At the harmonic transition-state theory on optB88-vdW//rev-vdW-DF2 level, the reaction MoO2I2* + Si* → MoO2I* + SiI* on Mo(321) (remark: the same calculation in rev-vdW-DF2 missed its lab check on barriers; no saddle, and the path may rise further) shows a log10 of the forward rate constant in s⁻¹ (200 °C, per site at unit coverages) of -8.0, a log10 of the forward rate constant in s⁻¹ (300 °C, per site at unit coverages) of -4.3 and a log10 of the forward rate constant in s⁻¹ (400 °C, per site at unit coverages) of -1.6.
At the LDA level, the anatase phase of TiO2 ((001) film strained 50% of the way to the lattice of LaNiO3, space group I41/amd, the ideal anatase cell's axes a ≤ b, single domain at 0 K and fixed strain) (remark: the same calculation in r2SCAN+rVV10 missed its lab check) shows a permittivity between fields of ±1 MV/cm (normal to the film) of 27.3, a polarization induced by 1 MV/cm (normal to the film) of 2.33 μC/cm² and an energy density stored at 1 MV/cm (normal to the film) of 1.16 J/cm³.
At the HSE06 level, a Si dangling bond backed by two C and one N near the nitrided SiO₂/4H-SiC(11-20) interface (0.6 Å into the 4H-SiC from interface 2, total charge +1, reaction: Si-H + H on an anion → bare Si + H2) (remark: one path at one site in one model; the reactants have a lower arrangement; this method missed its lab check) shows a forward barrier of 0.64 eV and a reaction energy (final less initial state) of 0.28 eV.
According to r²SCAN+rVV10, the initially clean α-Al2O3(0001) surface with 10.2 O atoms per nm² each replaced by 2 F (lateral cell area of 1.37 nm²) (remark: a rebuilt layer, which a real surface needn't reach) has a shift of the vacuum level from the unmodified surface (against the potential deep in the slab) of 2.88 eV.
According to harmonic transition-state theory on rev-vdW-DF2, the bond-breaking step that turns adsorbed AlClI into adsorbed AlCl plus iodine adatom on Al/Ir-terminated IrAl(110) (remark: this method missed its lab check on barriers; DFT didn't follow the whole path) has a log10 of the forward rate constant in s⁻¹ (200 °C) of 10.5, a log10 of the forward rate constant in s⁻¹ (300 °C) of 10.8, a log10 of the forward rate constant in s⁻¹ (400 °C) of 11.0 and a log10 of the backward rate constant in s⁻¹ (300 °C, per site at unit coverages) of 6.5.
According to HSE06, an O vacancy with added NH near the interface of amorphous HfO2 on amorphous In2O3 (2.4 Å into the amorphous In2O3 from interface 1) (remark: one site in one model; shallow levels aren't counted; the passivant doesn't stay bonded at the defect; includes a wider rearrangement of the stack; its depth differs with its charge) has a stable charge with the Fermi level at the VBM of amorphous In2O3 of 4 e and a stable charge with the Fermi level at the CBM of amorphous In2O3 of 0.00 e.
At the HSE06 on r²SCAN geometries level, an O atom (neighbours Ga at 1.91 Å (which has 5 O), In at 2.07 Å (5 O), In at 2.12 Å (5 O); 2.42 Å from the defect) at an O vacancy (charge +2; the missing O was bonded to 3 In and 1 Zn; nearest metals In at 2.2 Å, In at 2.3 Å, In at 2.6 Å, Zn at 2.7 Å and Ga at 3.1 Å) in amorphous InGaZnO4 (cooled at 3 K/ps) (remark: such values missed their lab check; a learned potential made the glass) shows a quadrupole coupling C_Q of ¹⁷O of 6.58 MHz and a field-gradient asymmetry η of 0.08.
According to r²SCAN+rVV10, the reaction PH3(g) + Cl* → PH2* + HCl(g) (exchange with a surface group; the two bonds swap partners) at a surface Si atom on Cl-covered Si(110) (1.25 nm² cell) (remark: includes the strain of a crowded layer) has a length of the new P-Si bond in the product of 2.29 Å.
At the LAK on r²SCAN geometries level, a Ga atom (bonded to 5 O; 3.58 Å from the defect) at interstitial H (charge -1; as H on metal; nearest metals Ga at 1.6 Å, Ga at 2.2 Å, Ga at 3.2 Å, Ga at 3.3 Å and In at 3.4 Å) in amorphous phase of In-Ga-Zn-O with 1:4:1 cation stoichiometry (remark: such values missed their lab check; a learned potential made the glass; usually not the lowest form at this charge; includes a lasting rearrangement of the glass) shows a quadrupole coupling C_Q of ⁷¹Ga of -22.0 MHz.
According to PBEsol ΔSCF on r²SCAN+rVV10 geometries, a surface Si atom (bonded to H and 3 C; level with the surface's top heavy atom; one of 12 alike) of 4H-SiC(0001) surface with each topmost Si atom capped by one H atom has a core-level Si 2p3/2 binding energy (from the vacuum level, calibrated to one measured line) of 105.47 eV and a core-level Si 2p3/2 binding-energy shift (relative to the substrate's own line) of -0.11 eV.
At the ωB97M(2)//PBE0-D3(BJ) level, the gas-phase reaction SnBr4 → SnBr3 + Br shows a bond dissociation enthalpy at 298 K of 294.0 kJ/mol.
At the PBEsol on rescaled r²SCAN geometries level, a free-standing 0.93 nm thick (100) film of Mo3Al [Pm-3n] (7 atomic layers, both faces Al/Mo-terminated, 300 K, current along the more conductive in-plane <100> axis) (remark: not checked against measurements) shows a ballistic conductance per width of 7.51 G₀/nm, a ballistic conductance per cross-sectional area of 0.631 ×10¹⁵ S/m², a ratio to the bulk's ballistic conductance per area of 1.13 and a ratio to the bulk's conductivity (at the same constant relaxation time) of 0.874.
At the rev-vdW-DF2 on r²SCAN+rVV10 geometries level, the reaction Si-O + NH3 → Si-NH2 + H-O of one molecule with one Si-O bond in non-crystalline Al2SiO5 (at one 1.6 Å bond selected for low product energy, attacked Si coordinated by 4 O, leaving O by 1 Si and 1 Al, Si–O–Al angle 156°) (remark: barely checked against measurements; a learned potential made the glass; other bonds change too; probably about 0.2 eV too low, to judge by coupled cluster on molecules; the search is unsure in glasses with a metal; the highest of 3 saddles; includes the molecule's move from another atom, where it may react more easily; a higher saddle may lie on the way) shows an activation barrier (from the molecule's lowest state beside the bond) of 2.17 eV.
According to r²SCAN+rVV10, the etch step (*O)2SiF2 + H2O(g) → (*O)SiF2(OH) + *OH (H2O breaking the Si-O back bond; once the site has reacted with 1 HF) on amorphous SiO2 with a free OH density of 1.4 nm⁻² (Si center, neighbors before reaction F (1.58 Å), F (1.58 Å), O (1.59 Å) and O (1.60 Å), scission of the 1.60 Å bond, 1.45 nm² cell) (remark: one patch of a glass that a learned potential made; one site of one small amorphous model; the surface is metastable, as it has a lower form) has a zero-point correction to the activation barrier (from the adsorbed state) of -0.08 eV, a zero-point correction to the transition-state energy (relative to the separated reactants) of 0.00 eV, a zero-point correction to the adsorption energy before reaction of 0.08 eV and a zero-point correction to the reaction energy (from the separated reactants to the product) of 0.06 eV.
According to r²SCAN+rVV10, a free-standing (111) film of 8 cation layers cut from cubic (Fm-3m) ZrO2 (bare, held to its symmetry) (remark: not checked against measurements; keeps its phase only while its symmetry is held) has an effective coordination number in cation layer 1 (counted from the surface, mean of both faces) of 7.0, an effective coordination number in cation layer 2 (counted from the surface, mean of both faces) of 8.0, an effective coordination number in cation layer 3 (counted from the surface, mean of both faces) of 8.0 and an effective coordination number in cation layer 4 (counted from the surface, mean of both faces) of 8.0.
At the r²SCAN+rVV10 level, wurtzite AlN with Mg on 25% of the cation sites and Zr on 25% of the cation sites, with the dopants filling adjacent basal planes in turn (stress-free, Al24Mg12Zr12N48 cell, single domain) shows a clamped-ion piezoelectric constant e33 of -0.61 C/m², an internal-strain part of the piezoelectric constant e33 of 2.15 C/m² and a clamped-ion elastic constant C33 of 358 GPa.
According to LAK on r²SCAN geometries, an O atom (bonded to 2 In and 1 Ga; 2.96 Å from the defect) at an O vacancy (charge 0; the missing O was bonded to 1 In and 2 Ga; nearest metals In at 1.6 Å, Ga at 1.7 Å, Ga at 2.1 Å, Ga at 3.5 Å and Ga at 3.7 Å) in amorphous phase of In-Ga-Zn-O with 1:2:1 cation stoichiometry (remark: such values missed their lab check; a learned potential made the glass) has a quadrupole coupling C_Q of ¹⁷O of 4.64 MHz.
According to ωB97M-V without VV10//ωB97X-D3(BJ), gaseous Zn(dmae) (name: (2-dimethylaminoethoxo)zinc) (remark: not checked against measurements) has a mean static electronic polarizability of 14.6 Å³.
At the HSE06 level, fluorine substituting for oxygen in amorphous indium gallium zinc oxide (In:Ga:Zn = 3:1:1) (mean over 3 sites with 3 In around the defect's anion, Fermi level at the conduction band minimum, against ½F2 and ½O2) (remark: a learned potential made the glass; not checked against measurements; some sites trap no further electrons) shows a formation energy (charge +1) of -1.41 eV.
At the ωB97M-V//ωB97X-D3(BJ) level, the gas-phase dissociation ZrCl4(NMe3)⁺ (in loosely held pieces) → ZrCl3(NMe3) + Cl⁺ (remark: not checked against measurements) shows a dissociation energy at 0 K of 9.16 eV.
According to CCSD(T)//ωB97X-D3(BJ), dissociative electron ionisation of isolated YCl3(NH3) (products: YCl3, NH3⁺, 2 e⁻) (remark: not checked against measurements) has a thermochemical threshold energy at 0 K of 11.63 eV.
At the r²SCAN+rVV10 level, Ga-substituted m-phase Hf0.5Zr0.5O2 (P21/c) with a Ga cation fraction of 12.5% and a compensating O-vacancy fraction of 3.12% (Hf14Zr14Ga4O62 SQS supercell, one configuration, matched to the polar phase's (001) plane at +2% biaxial strain, own lowest-energy orientation) (remark: not checked against measurements) shows a shortest edge of the pseudocubic cell of 5.096 Å, a middle edge of the pseudocubic cell of 5.115 Å and a longest edge of the pseudocubic cell of 5.356 Å.
At the rev-vdW-DF2 level, CH3CHNCH3 on MnP-type RhSi(011), Si-terminated, in the b < a < c axis setting shows a zero-point energy change on adsorption of 0.05 eV, a net Bader charge on the adsorbate of -0.13 e, a work function change on adsorption (one adsorbate per 1.58 nm²) of -0.94 eV and a highest harmonic wavenumber of the adsorbate of 3041 cm-1.
According to PBE0-D3(BJ)//ωB97X-D3(BJ), the process PtI(g) + e⁻ → Pt⁺(g) + I(g) + 2e⁻ (remark: not checked against measurements; includes a large, rough spin-orbit shift) has a thermochemical threshold energy at 0 K of 11.57 eV.